Calculated properties

B2 NiAl (space group Pm-3m), Ru on Al's site
functional: DFT-PBEsol
remark: not checked against measurements
relaxation volume: 1.3 Å³
slope of the formation energy with tensile biaxial strain in the (001) plane: -10 meV/%
slope of the formation energy with tensile strain under uniaxial stress along [100]: -3 meV/%

β-trisilicon tetranitride (space group #176), Ta on the Si site
functional: DD-RSH-CAM
remark: this method missed its lab check on levels
zero phonon line (hole capture at charge 0): 3.66 eV
relaxation energy (hole capture at charge 0): 0.76 eV
mean phonon energy (hole capture at charge 0): 107 meV
lower bound on the Huang Rhys factor (hole capture at charge 0): 7.1
classical barrier to nonradiative capture (hole capture at charge 0): 2.77 eV
emission peak if radiative (hole capture at charge 0): 2.90 eV

argutite (germanium(IV) oxide), Al hopping between interstitial positions, path: the lowest for long-range travel along one line, charge +3
functional: DFT-PBEsol
remark: not checked against measurements
migration barrier: 0.52 eV
migration volume (positive if pressure raises the barrier): 1.8 Å³
slope of the migration barrier with tensile biaxial strain in the (001) plane: -34 meV/%
slope of the migration barrier with tensile strain under uniaxial stress along [100]: -8 meV/%

Ru-enriched APB on (1 0 0) with fault vector 1/2[1 1̄ 1] in CsCl-type RuAl
functional: PBEsol + Landauer transport
remark: the same calculation in r2SCAN missed its lab check on pure metals' clean boundaries
specific resistance: 3.54 fΩ m²
mean electron reflection probability: 81.9 %
Landauer conductance per area: 0.2314 ×10¹⁵ S/m²

wurtzite Al₀.₇₅Sc₀.₂₅N with 16.7% Y on the cation sublattice, stress-free, one quasi-random Al28Sc12Y8N48 cell, single domain
functional: DFT (LDA)
remark: not checked against measurements
elastic constant C11: 264 GPa
elastic constant C12: 152 GPa
elastic constant C13: 135 GPa
elastic constant C33: 178 GPa
elastic constant C44: 90 GPa

gaseous SrCl⁺, singlet, cation of: strontium monochloride
functional: ωB97X-D3(BJ)
Sr-Cl distance: 2.454 Å

two-HF pathway for Si–O cleavage in the Si(OSiH₃)F₂-OSiH₃ model of SiO₂ in aqueous solution, 3 further explicit waters, etchant at 1 mol/L, its parts already together, associative path
functional: ωB97M-V/C-PCM//B3LYP-D4
remark: this method missed its lab check
Gibbs energy barrier at 25 °C (largest rise from the reactants or any minimum reached first): 59.0 kJ/mol
log10 of the Eyring rate per bond in s⁻¹ (25 °C, 1 mol/L of preassociated etchant): 2.5

monoclinic HfO2 (space group P21/c), C on O's site, on the 4e site with 3 Hf + 1 O neighbours at a mean 2.19 Å
functional: DFT-r2SCAN
remark: the spin is unsure
unpaired electrons (charge -2): 0.0